[GGA-PBEsol] Mg₆S₅Se in C2/m: enthalpy of formation = -1.45 eV/atom
[rSCAN] SSeSnZn in R3m (remark: doubtful: it includes the strain energy of another functional's geometry): enthalpy of formation = -0.56 eV/atom
[GGA-PBEsol] Fe₃Ti₂Zr in P4/mmm: enthalpy of formation = -0.36 eV/atom
[LDA] Ti2VNb2Cr2 in C2/m (remark: doubtful: it includes the strain energy of another functional's geometry): enthalpy of formation = 0.11 eV/atom
[r²SCAN] Fe₄Ni in R3̄m: enthalpy of formation = 0.05 eV/atom
[r²SCAN] BC₂V₆ in R3̄: enthalpy of formation = -0.47 eV/atom
[LDA] Al₂H₂Sr in P3̄m1 (remark: doubtful: it includes the strain energy of another functional's geometry): enthalpy of formation = -0.41 eV/atom
[r²SCAN] CoFeNi₃Pt₅ in Cm (remark: doubtful: it includes the strain energy of another functional's geometry): enthalpy of formation = -0.20 eV/atom
[SevenNet-0 (machine-learned potential)] Ag₂NaSe₂Tl in P3̄m1: enthalpy of formation = -0.43 eV/atom
[GGA-PBEsol] Ga₂La₂Zn in C2/m: enthalpy of formation = -0.56 eV/atom
[r²SCAN] Al₄CuIr₅ in P4/mmm: enthalpy of formation = -0.82 eV/atom
[GGA-PBEsol] Cu₂₁GeSi₂ in Immm: enthalpy of formation = -0.05 eV/atom
[MACE-MPA-0+D3(BJ) (machine-learned potential)] HgO₈Sr₄Zn₃ in R3̄m: enthalpy of formation = -2.07 eV/atom
[HSE] Mg5Pd6Sn in P2/m (remark: doubtful: it includes the strain energy of another functional's geometry): enthalpy of formation = -0.86 eV/atom
[LDA] Te₄Ti₂Zr in C2/m (remark: doubtful: it includes the strain energy of another functional's geometry): enthalpy of formation = -0.79 eV/atom
[GGA-PBEsol] BaSiTe3 in P-1: enthalpy of formation = -0.71 eV/atom